Simulation summary

According to r2SCAN-D4/SMD//B3LYP-D4, the aqueous cleavage of the Ge-O bond of Ge(GeH3)3-OH (a cluster model of germanium) by water (3 further explicit waters, in pure water, associative path) (remark: this method missed its lab check; in ωB97M-V/SMD it lies below a neighboring minimum, so is no barrier from that side) has a Gibbs energy change at 25 °C on going from the separated reactants to transition state 1 (Ge-O formation accompanied by 2 H transfers) of 95.2 kJ mol⁻¹ and a Gibbs energy change from the separated reactants to transition state 2 (Ge–O bond scission accompanied by 2 hydrogen transfers) at 25 °C of 94.4 kJ mol⁻¹.
At the r2SCAN-D4/SMD//B3LYP-D4 level, the reaction of the WO₃ model cluster WO₂(OH)-OWO₂OH with HF₂⁻ and NH₄⁺ in water that breaks the W–O bond (3 further explicit waters, etchant at 1 mol/L, its parts already together, a path on which the metal first binds the new group) (remark: this method missed its lab check; in ωB97M-V/SMD it lies below a neighboring minimum, so is no barrier from that side; includes the metal's uptake of water; the metal may hold too few waters; forms with a further bridge, which can be much lower, were left out) shows a Gibbs free energy difference ΔG at 25 °C of transition state 1 (W-F formation accompanied by H transfer) with respect to the sum of the isolated reactants of -44.8 kJ mol⁻¹.
According to ωB97M-V/C-PCM//B3LYP-D4, the aqueous cleavage of the Si-Si bond of SiF3-Si(OH)3 (a cluster model of silicon) by HF2⁻ (3 further explicit waters, etchant at 1 mol/L, associative path) (remark: this method missed its lab check; in ωB97M-V/SMD it lies below a neighboring minimum, so is no barrier from that side) has a first transition-state free energy referenced to the reactants at infinite separation (silicon–fluorine bond formation, 25 °C) of 1.9 kJ mol⁻¹.
According to LC-ωPBE-D3(BJ)/SMD//B3LYP-D4, the aqueous reaction of H₃PO₄ with Si(NH₂)₂(OH)–NHSiH₃ (a molecular model of silicon nitride) to cleave the Si–N linkage (4 further explicit waters, etchant at 1 mol/L, associative path) (remark: this method missed its lab check; the vibrations don't confirm a saddle) has a first transition-state free energy referenced to the reactants at infinite separation (silicon–oxygen bond formation, 25 °C) of -5.0 kJ mol⁻¹.
At the ωB97M-V/C-PCM//B3LYP-D4 level, Si–H bond scission by F⁻(aq) in the silicon model cluster SiH(SiH₃)₂–H (no further explicit waters, etchant at 1 mol/L, associative path) (remark: this method missed its lab check; no saddle was found, so a constrained structure stands in for it; with so few waters the separated reactants lie too high, so the etchant seems too reactive) shows a first transition-state free energy referenced to the reactants at infinite separation (silicon–fluorine bond formation, 25 °C) of 0.2 kJ mol⁻¹.
At the PBE0-D3(BJ)/SMD//B3LYP-D4 level, Ge–Ge bond scission by NH₂O⁻ in water for the germanium model cluster GeH(OH)₂–GeH₃ (3 further explicit waters, etchant at 1 mol/L, associative path) (remark: this method missed its lab check; no saddle was found, so a constrained structure stands in for it) shows a first transition-state free energy referenced to the reactants at infinite separation (germanium–oxygen bond formation, 25 °C) of 18.7 kJ mol⁻¹.
According to LC-ωPBE-D3(BJ)/SMD//B3LYP-D4, the aqueous oxidation of the Si-Si bond of SiH2(NH2)-SiH3 (a cluster model of silicon-rich nitride) by H2O2 (3 further explicit waters, etchant at 1 mol/L, multistep oxidation) (remark: this method missed its lab check; no saddle was found, so a constrained structure stands in for it) has a first transition-state free energy referenced to the reactants at infinite separation (silicon–oxygen bond formation, 25 °C) of 59.1 kJ mol⁻¹.
According to LC-ωPBE-D3(BJ)/SMD//B3LYP-D4, the aqueous cleavage of the Ge-Si bond of Ge(SiH3)(OH)F-SiH3 (a cluster model of SiGe) by HF (3 further explicit waters, etchant at 1 mol/L, associative path) (remark: this method missed its lab check; in ωB97M-V/SMD it lies below a neighboring minimum, so is no barrier from that side) has a Gibbs free energy difference ΔG at 25 °C of transition state 1 (Ge-F formation accompanied by H transfer) with respect to the sum of the isolated reactants of 28.0 kJ mol⁻¹.
At the PBE0-D3(BJ)/SMD//B3LYP-D4 level, aq. Cl₂ oxidation of In(OH)₂(H₂O)-PH₂ (In-P bond, InP cluster model) (3 further explicit waters, etchant at 1 mol/L, multistep oxidation) (remark: this method missed its lab check; no saddle was found, so a constrained structure stands in for it; includes the metal's uptake of water; the metal may hold too few waters) shows a ΔG_rel of the first saddle point vs. separated reactants, new P-Cl bond with Cl-Cl breaking, 25 °C of -0.2 kJ mol⁻¹.
According to PBE0-D3(BJ)/SMD//B3LYP-D4, the aqueous oxidation of the Ge-Ge bond of Ge(GeH3)2(OH)-GeH3 (a cluster model of germanium) by H2O2 with HF (3 further explicit waters, etchant at 1 mol/L, its parts already together, multistep oxidation) (remark: this method missed its lab check; no saddle was found, so a constrained structure stands in for it) has a Gibbs free energy difference ΔG at 25 °C of transition state 1 (Ge-O formation accompanied by H transfer) with respect to the sum of the isolated reactants of 51.8 kJ mol⁻¹.
According to PBE0-D3(BJ)/SMD//B3LYP-D4, OH⁻-mediated Si–N bond breaking in the SiF₃-NHSiH₃ cluster model of silicon nitride in water (4 further explicit waters, etchant at 1 mol/L, associative path) (remark: this method missed its lab check; the vibrations don't confirm a saddle) has a Gibbs free energy difference ΔG at 25 °C of transition state 1 (Si-O formation accompanied by H transfer) with respect to the sum of the isolated reactants of 26.3 kJ mol⁻¹.
At the PBE0-D3(BJ)/SMD//B3LYP-D4 level, the aqueous cleavage of the Si-O bond of Si(CH3)2(OH)-OSi(OH)3 (a cluster model of a low-k organosilicate) by F⁻ (3 further explicit waters, etchant at 1 mol/L, associative path) (remark: this method missed its lab check; no saddle was found, so a constrained structure stands in for it; in ωB97M-V/SMD it lies below a neighboring minimum, so is no barrier from that side) shows a first transition-state free energy referenced to the reactants at infinite separation (silicon–fluorine bond formation, 25 °C) of 56.1 kJ mol⁻¹.
According to LC-ωPBE-D3(BJ)/SMD//B3LYP-D4, the aqueous oxidation of the Si-H bond of SiH2(NH2)-H (a cluster model of hydrogen-rich nitride or polysilazane) by peracetic acid (3 further explicit waters, etchant at 1 mol/L, multistep oxidation) (remark: this method missed its lab check; no saddle was found, so a constrained structure stands in for it) has a first transition-state free energy referenced to the reactants at infinite separation (silicon–oxygen bond formation, 25 °C) of 35.3 kJ mol⁻¹.
According to ωB97M-V/C-PCM//B3LYP-D4, Si–O scission (cluster: Si(OSiH₃)(CH₃)₂-OSiH₃, model for: low-k SiCOH, etchant: aq. F⁻) (3 further explicit waters, etchant at 1 mol/L, associative path) (remark: this method missed its lab check; no saddle was found, so a constrained structure stands in for it; in ωB97M-V/SMD it lies below a neighboring minimum, so is no barrier from that side) has a first transition-state free energy referenced to the reactants at infinite separation (silicon–fluorine bond formation, 25 °C) of 58.6 kJ mol⁻¹.
According to ωB97M-V/C-PCM//B3LYP-D4, the aqueous cleavage of the Ge-Ge bond of Ge(OH)-Ge at a corner of a ten-atom cage cut from germanium and capped with H, as on a (111) face (a cluster model of germanium) by OH⁻ (3 further explicit waters, etchant at 1 mol/L, direct path with no adduct) (remark: this method missed its lab check; the vibrations don't confirm a saddle) has a free energy of TS1 (forming Ge-O, breaking Ge-Ge) relative to isolated reactants at 25 °C of 50.2 kJ mol⁻¹.
According to PBE0-D3(BJ)/SMD//B3LYP-D4, the Si(SiH₃)₂F-H + H₂O₂ + NH₃ reaction in water oxidizing the Si-H bond (silicon cluster model) (3 further explicit waters, etchant at 1 mol/L, its parts already together, multistep oxidation) (remark: this method missed its lab check; no saddle was found, so a constrained structure stands in for it) has a Gibbs free energy difference ΔG at 25 °C of transition state 1 (Si-O formation accompanied by H transfer) with respect to the sum of the isolated reactants of 36.7 kJ mol⁻¹.
According to r2SCAN-D4/SMD//B3LYP-D4, F⁻ attack on a Si(GeH₃)(OH)F-GeH₃ cluster representing SiGe with Si–Ge bond rupture in aqueous medium (3 further explicit waters, etchant at 1 mol/L, associative path) (remark: this method missed its lab check; in ωB97M-V/SMD it lies below a neighboring minimum, so is no barrier from that side) has a first transition-state free energy referenced to the reactants at infinite separation (silicon–fluorine bond formation, 25 °C) of 15.6 kJ mol⁻¹.
According to ωB97M-V/C-PCM//B3LYP-D4, the aqueous cleavage of the Si-H bond in Si(SiH₃)F₂-H (Si cluster model) by HF with H₃O⁺ (3 further explicit waters, etchant at 1 mol/L, its parts already together, associative path) (remark: this method missed its lab check; in ωB97M-V/SMD it lies below a neighboring minimum, so is no barrier from that side) has a Gibbs free energy difference ΔG at 25 °C of transition state 1 (Si-F formation accompanied by H transfer) with respect to the sum of the isolated reactants of 49.6 kJ mol⁻¹.
At the DLPNO-CCSD(T)/CBS//B3LYP-D4 plus ωB97M-V/SMD solvation level, the aqueous In(OH)₂(H₂O)-AsH₂ + HBr reaction (In–As cleavage, InAs cluster model) (3 further explicit waters, etchant at 1 mol/L, its parts already together, a path on which the metal first binds the new group) (remark: this method missed its lab check; includes the metal's uptake of water; the metal may hold too few waters) shows a first transition-state free energy referenced to the reactants at infinite separation (indium–bromine bond formation, 25 °C) of -37.2 kJ mol⁻¹, a relative Gibbs energy ΔG of INT2 (bond uncleaved, incoming non-water group bound to the metal, 25 °C, separated reactants as zero) of -20.3 kJ mol⁻¹ and a free energy of the product complex with respect to the isolated reactants at 25 °C of -27.6 kJ mol⁻¹.
According to LC-ωPBE-D3(BJ)/SMD//B3LYP-D4, F⁻ attack on a Si(OSiH₃)F₂-OSiH₃ cluster representing SiO₂ with Si–O bond rupture in aqueous medium (6 further explicit waters, etchant at 1 mol/L, associative path) (remark: this method missed its lab check; in ωB97M-V/SMD it lies below a neighboring minimum, so is no barrier from that side) has a first transition-state free energy referenced to the reactants at infinite separation (silicon–fluorine bond formation, 25 °C) of 17.8 kJ mol⁻¹.
At the ωB97M-V/SMD//B3LYP-D4 level, the aqueous oxidation of the Si-Sb bond of SiH2(OH)-SbH2 (a cluster model of antimony-doped silicon) by peracetic acid (3 further explicit waters, etchant at 1 mol/L, multistep oxidation) (remark: this method missed its lab check; in ωB97M-V/SMD it lies below a neighboring minimum, so is no barrier from that side) shows a Gibbs free energy difference ΔG at 25 °C of transition state 1 (Si-O formation accompanied by H transfer) with respect to the sum of the isolated reactants of 74.6 kJ mol⁻¹.
At the ωB97M-V/C-PCM//B3LYP-D4 level, the aqueous TaO(OH)₂-OTaO(OH)₂ + HF reaction (Ta–O cleavage, Ta₂O₅ cluster model) (2 further explicit waters, etchant at 1 mol/L, a path on which the metal first binds the new group) (remark: this method missed its lab check; in ωB97M-V/SMD it lies below a neighboring minimum, so is no barrier from that side; includes the metal's uptake of water; the metal may hold too few waters; forms with a further bridge, which can be much lower, were left out) shows a Gibbs free energy difference ΔG at 25 °C of transition state 1 (Ta-F formation accompanied by H transfer) with respect to the sum of the isolated reactants of -70.0 kJ mol⁻¹.
According to PBE0-D3(BJ)/SMD//B3LYP-D4, the breaking of the Zr-O bond by aqueous F⁻ in zirconium silicate modeled as the cluster Zr(OH)₃-OSi(OH)₃ (3 further explicit waters, etchant at 1 mol/L, a path on which the metal first binds the new group) (remark: this method missed its lab check; includes the metal's uptake of water; the metal may hold too few waters; forms with a further bridge, which can be much lower, were left out) has a G_rel of the first TS (Zr-F forming, Zr-O breaking) at 25 °C, referenced to the free reactants of 8.4 kJ mol⁻¹.
At the PBE0-D3(BJ)/SMD//B3LYP-D4 level, aqueous-phase Si–H bond breaking induced by the NH₂O⁻ ion in the Si native-oxide model cluster Si(OSiH₃)(SiH₃)₂–H (3 further explicit waters, etchant at 1 mol/L, associative path) (remark: this method missed its lab check) shows a Gibbs free energy difference ΔG at 25 °C of transition state 1 (Si-O formation accompanied by H transfer) with respect to the sum of the isolated reactants of 15.0 kJ mol⁻¹, a ΔG_IM relative to the sum of the isolated reactants (adduct intermediate, T = 25 °C) of -16.8 kJ mol⁻¹, a Gibbs energy change from the separated reactants to transition state 2 (Si–H bond scission accompanied by hydrogen transfer) at 25 °C of 45.7 kJ mol⁻¹ and a free energy of the product complex with respect to the isolated reactants at 25 °C of -63.1 kJ mol⁻¹.
At the DLPNO-CCSD(T)/CBS//B3LYP-D4 plus ωB97M-V/SMD solvation level, the aqueous cleavage of the Si-N bond of SiF3-NHBH2 (a cluster model of SiBN) by water (3 further explicit waters, in pure water, associative path) (remark: this method missed its lab check; no saddle was found, so a constrained structure stands in for it; in ωB97M-V/SMD it lies below a neighboring minimum, so is no barrier from that side) shows a first transition-state free energy referenced to the reactants at infinite separation (silicon–oxygen bond formation, 25 °C) of 24.5 kJ mol⁻¹.
According to LC-ωPBE-D3(BJ)/SMD//B3LYP-D4, Si–C scission (cluster: SiF₃-CH₃, model for: low-k SiCOH, etchant: aq. F⁻) (6 further explicit waters, etchant at 1 mol/L, associative path) (remark: this method missed its lab check; no saddle was found, so a constrained structure stands in for it) has a first transition-state free energy referenced to the reactants at infinite separation (silicon–fluorine bond formation, 25 °C) of 25.2 kJ mol⁻¹.
At the ωB97M-V/C-PCM//B3LYP-D4 level, H₂O₂-induced Si–C bond oxidation in aqueous medium for a cluster mimicking low-k SiOC:H (Si(OSiH₃)(OH)₂-CH₃) (3 further explicit waters, etchant at 1 mol/L, multistep oxidation) (remark: this method missed its lab check; in ωB97M-V/SMD it lies below a neighboring minimum, so is no barrier from that side) shows a Gibbs energy change at 25 °C on going from the separated reactants to transition state 1 (Si-O formation accompanied by 2 H transfers) of 104.1 kJ mol⁻¹.
According to ωB97M-V/C-PCM//B3LYP-D4, Ge silicate Ge-O scission by H₂O₂(aq) (cluster model GeF₃-OSi(OH)₃, no O-O scission) (3 further explicit waters, etchant at 1 mol/L, associative path) (remark: this method missed its lab check; no saddle was found, so a constrained structure stands in for it) has a first transition-state free energy referenced to the reactants at infinite separation (germanium–oxygen bond formation, 25 °C) of 19.6 kJ mol⁻¹.
According to r2SCAN-D4/SMD//B3LYP-D4, Si-Si bond scission by OH⁻(aq) in Si(OSiH₃)(SiH₃)₂-SiH₃ (a molecular model of Si under native oxide) (3 further explicit waters, etchant at 1 mol/L, associative path) (remark: this method missed its lab check) has a Gibbs free energy difference ΔG at 25 °C of transition state 1 (Si-O formation accompanied by H transfer) with respect to the sum of the isolated reactants of 28.8 kJ mol⁻¹ and a relative Gibbs energy of TS2 (Si-Si cleavage, 25 °C, separated reactants = 0) of 29.4 kJ mol⁻¹.
According to ωB97M-V/SMD//B3LYP-D4, the aqueous cleavage of the Si-O bond of SiF3-OSiH3 (a cluster model of SiO2) by OH⁻ (2 further explicit waters, etchant at 1 mol/L, associative path) (remark: this method missed its lab check; no saddle was found, so a constrained structure stands in for it) has a Gibbs free energy difference ΔG at 25 °C of transition state 1 (Si-O formation accompanied by H transfer) with respect to the sum of the isolated reactants of 30.3 kJ mol⁻¹.
According to LC-ωPBE-D3(BJ)/SMD//B3LYP-D4, the breaking of the Y-O bond by HF(aq) in yttrium silicate modeled as the cluster Y(OH)₂(H₂O)-OSi(OH)₃ (3 further explicit waters, etchant at 1 mol/L, a path on which the metal first binds the new group) (remark: this method missed its lab check; includes the metal's uptake of water; the metal may hold too few waters; forms with a further bridge, which can be much lower, were left out) has a first transition-state free energy referenced to the reactants at infinite separation (yttrium–fluorine bond formation, 25 °C) of -56.4 kJ mol⁻¹, a Gibbs free energy of the intermediate (bond intact, new non-water ligand on the metal) relative to the separated reactants at 25 °C of -91.2 kJ mol⁻¹ and a ΔG‡(TS2) with respect to the separated reactants for Y–O bond scission at 25 °C of -58.9 kJ mol⁻¹.
At the LC-ωPBE-D3(BJ)/SMD//B3LYP-D4 level, the Ge-Si oxidation reaction of Ge(OH)F₂-SiH₃ (a molecular model of SiGe) with aqueous peroxyacetic acid (3 further explicit waters, etchant at 1 mol/L, multistep oxidation) (remark: this method missed its lab check; no saddle was found, so a constrained structure stands in for it) shows a Gibbs energy of the first transition state relative to the separated reactants (Si-O forms, Ge-Si breaks and 2 H transfers, 25 °C) of 32.0 kJ/mol.